DFT results

Be1 Cs1 P1 (P4/nmm) was studied in r2SCAN, where its heat of formation equals -0.4 eV atom⁻¹.
Within r2SCAN, monoclinic Co₄Al₁₃ (C2/m) is found to have a heat of formation of -0.3 eV atom⁻¹.
Within r2SCAN, HgBe26Se27 (F-43m) is found to have a heat of formation of -0.9 eV atom⁻¹.
Mo1 Si2 Zr2 (P4/mbm) was studied in r2SCAN, where its heat of formation equals -0.8 eV atom⁻¹.
Within r2SCAN, Cu1 O8 P2 Sr2 (C2/m) is found to have a heat of formation of -2.7 eV atom⁻¹.
In1 Rb1 Te1 (Cmcm) was studied in rev-vdW-DF2, where its heat of formation equals -0.7 eV atom⁻¹.
C1 O5 Ti4 (C2/m) was studied in r2SCAN, where its heat of formation equals -2.8 eV atom⁻¹.
Within r²SCAN+U, Ca1 O8 V4 (C2/m) is found to have a heat of formation of -2.6 eV atom⁻¹.
Bi7 Cu16 Hf1 O32 (C2) was studied in r²SCAN+U, where its heat of formation equals -1.1 eV atom⁻¹.
Within r2SCAN, hexagonal Laves phase MgCo₂ is found to have a heat of formation of 0.0 eV atom⁻¹.
Au1 In1 Se2 (I4̄2m) was studied in r²SCAN+rVV10, where its heat of formation equals -0.4 eV atom⁻¹.
Within r2SCAN, Cu16 Mo7 O32 Os1 (P1) is found to have a heat of formation of -1.3 eV atom⁻¹.
Within rev-vdW-DF2, Ru1 S16 W7 (Amm2) is found to have a heat of formation of -0.8 eV atom⁻¹.
Pa2 Sb3 Sn1 (P4̄m2) was studied in r2SCAN, where its heat of formation equals -0.6 eV atom⁻¹.
Within r²SCAN+rVV10, B4 Sm1 Ta1 (P6/mmm) is found to have a heat of formation of -0.8 eV atom⁻¹.
Within r2SCAN, β-copper divanadate is found to have a heat of formation of -1.9 eV atom⁻¹.
Cu1 Na1 S2 (Pnnm) was studied in r²SCAN+rVV10, where its heat of formation equals -0.6 eV atom⁻¹.
Mg15BeSn16O48 (R3) was studied in r²SCANh, where its heat of formation equals -2.3 eV atom⁻¹.
La5BiAs4 (R-3m) was studied in r²SCAN+rVV10, where its heat of formation equals -1.7 eV atom⁻¹.
TbMnO3 (Pnma) was studied in r2SCAN, where its heat of formation equals -3.0 eV atom⁻¹.
Ce1 Cu1 Ge2 (Cmcm) was studied in r2SCAN, where its heat of formation equals -0.6 eV atom⁻¹.
Within r2SCAN, Br4 Gd1 I2 Na3 (C2) is found to have a heat of formation of -1.8 eV atom⁻¹.
Within r2SCAN, Ba2HoCl7 (P21/c) is found to have a heat of formation of -2.8 eV atom⁻¹.
Within r2SCAN, Cr4 Ga1 Ni15 (P4/mmm) is found to have a heat of formation of 0.0 eV atom⁻¹.